Crystal  Symmetry  System  Theory  Remark  n  Birefringence  measured
rock-salt LiBr  Fm-3m  on the r2SCAN structure  r2SCAN with independent particles and HSE06's gap, at 589 nm  -  1.85  0.000  refractive index = 1.778 (cubic, single crystal, at 1000 nm, 298 K)
BaZnF4  Cmc21  -  HSE06  of the electrons alone, at long wavelengths  1.51  0.0320  refractive index = 1.517 (at 530 nm, along c)
zincospiroffite (Zn2Te3O8)  -  -  r2SCAN+D3  of the electrons alone, at long wavelengths  2.03  0.247  -
rock-salt RbF  Fm-3m  on the r2SCAN+D4 structure  r2SCAN  of the electrons alone, at long wavelengths  1.43  0.000  refractive index = 1.346 (at 10000 nm)
cristobalite-like BPO4  -  -  r2SCAN+D3  of the electrons alone, at long wavelengths  1.60  0.00764  refractive index = 1.597 (high-cristobalite type, at 589 nm, mean index), size of the birefringence = 0.0056 (at 589 nm)
spinel CoCr2O4  -  DFT+U geometry obtained with the r2SCAN functional  PBEsol  on the structure from r²SCAN+U, of the electrons alone, at long wavelengths  3.98  0.000  -
B1 AgCl  -  -  PBE  of the electrons alone, at long wavelengths  2.23  0.000  refractive index = 2.0224 (cubic, at 1000 nm)
ScF3  #221  -  revPBE  of the electrons alone, at long wavelengths  1.49  0.000  refractive index = 1.401 (at 589 nm)